Calculated properties

Task: estimate the r2SCAN+rVV10 result for La22EuThCu24Bi32 [I-4].
Answer: average volume per atom 25.1 Å³ per atom

Q: What does DFT-r2SCAN give for Na2CaAl2SiO4(PO4)2 [Cc]?
A: The shear modulus of elasticity is 68 GPa and the E is 172 GPa.

Task: estimate the r2SCAN+rVV10 result for K2La3As3 [P63/mcm] (spin polarization neglected).
Answer: average volume per atom 29.6 Å³ per atom

Q: What does RPBE give for the (410) surface plane of LaSn [Pnma]?
A: The adsorption energy of atomic nitrogen at the GGA-RPBE level is -1.22 eV.